First-principles data

compound & space group & functional & remark & result \\
\hline
Ba3Se5Ti & I4/mcm, #140 & DFT (r2SCAN) & - & m_h* (harmonic average over directions) 0.546 m0 \\
As7Ga2In5 & I-4m2, #119 & AK13 & - & m_h* (harmonic average over directions) 0.123 m0 \\
As2F2HfO6 & P-3m1, #164 & r2SCAN+D3(BJ) & doubtful & m_h* (harmonic average over directions) 2.328 m0 \\
CaIn2O4 & Fd-3m, #227 & DFT-LDA & doubtful & m_h* (harmonic average over directions) 1.685 m0 \\
HfS2Se4Sn2 & P3m1, #156 & r2SCAN+rVV10 & doubtful: two programs disagree under rVV10 & m_h* (harmonic average over directions) 0.613 m0 \\
B3N2P & Imm2, #44 & GLLB-SC & doubtful & m_h* (harmonic average over directions) 0.381 m0 \\
I4InK2Na & P2/m, #10 & AM05 & - & m_h* (harmonic average over directions) 1.180 m0 \\
YIrH6 & R-3m & DFT (r2SCAN) & - & m_h* (harmonic average over directions) 0.312 m0 \\
CoKSe2 & R3m, #160 & DFT (PBEsol) & - & m_h* (harmonic average over directions) 2.240 m0; G_VRH 33.99 GPa; Young's modulus (Voigt–Reuss–Hill average) 85.72 GPa; elastic constant C11 122.5 GPa; elastic constant C12 43.13 GPa \\
LaAlCl6 & Fm-3m & EV93 & doubtful & m_h* (harmonic average over directions) 2.045 m0 \\
Al4As4Ga3P3 & R3m, #160 & DFT (PBEsol) & - & m_h* (harmonic average over directions) 0.225 m0; G_VRH 44.03 GPa; Young's modulus (Voigt–Reuss–Hill average) 111.0 GPa; elastic constant C11 144.3 GPa; elastic constant C12 47.98 GPa \\
Sr3AsIBr2 & P4/mmm & DFT (r2SCAN) & - & m_h* (harmonic average over directions) 0.432 m0 \\
Ga6InP7 & R3m, #160 & DFT (PBEsol) & - & m_h* (harmonic average over directions) 0.297 m0; G_VRH 48.56 GPa; Young's modulus (Voigt–Reuss–Hill average) 121.5 GPa; elastic constant C11 153.2 GPa; elastic constant C12 48.16 GPa \\
Ag2GaSScSe3 & P1, #1 & DFT (PBEsol) & - & m_h* (harmonic average over directions) 0.833 m0; G_VRH 11.40 GPa; Young's modulus (Voigt–Reuss–Hill average) 32.02 GPa; Poisson's ratio from the Hill-averaged bulk and shear moduli 0.405; longitudinal wave speed c_L in a polycrystal 3.748 km/s \\
Y2Cu2Sn2Se5S & P1 & DFT (PBEsol) & doubtful: the cells may differ in a second way, such as a distortion that only some of them made, so their differences needn't come from the stated change & m_h* (harmonic average over directions) 0.619 m0 \\
BeCd3SeTe3 & R3m, #160 & r2SCAN+D3(BJ) & - & m_h* (harmonic average over directions) 0.274 m0 \\